Computed values

At the revM06 level, BaSrTl4S4 (P2/m, monoclinic) shows a computed smallest direct gap of 3.338 eV.

At the PET-OMat-S (machine-learned potential) level, MgZn5Se6 (P-62m, hexagonal) (remark: without LO-TO splitting) shows a highest zone-center phonon frequency of 301 cm⁻¹.

According to HSE06 hybrid DFT, Ti3NbN (Pm-3m, cubic) has a computed band gap of 0.00 eV.

According to HSE06 hybrid DFT, CrPtF6 (P-1, triclinic) (ferromagnetic (001) sheets with alternating magnetization) (remark: doubtful: it includes the strain energy of another functional's geometry) has an energy relative to the ferromagnetic start of -15.03 meV per Cr atom.